hybrid DFT (HSE06) run on Hf₂TiS₆, neutral vacant Hf site (Va_Hf) in a sheet, cell size N_atoms = 36 (remark: doubtful: a hybrid seldom loses a moment, so this one has probably kept a false state from its start) finished: theoretical widest gap near the Fermi level = 1.443 eV, theoretical gap between filled and empty levels = 0.000 eV, net spin moment of the cell = 0.000 μB, largest spin moment on one atom = 0.005 μB
DFT-PBEsol run on InGa₂AlO₆ (space group R3), neutral Al-on-Ga antisite (Al_Ga) (site 1 of 2), cell size N_atoms = 40 finished: theoretical widest gap near the Fermi level = 2.665 eV, theoretical gap between filled and empty levels = 2.665 eV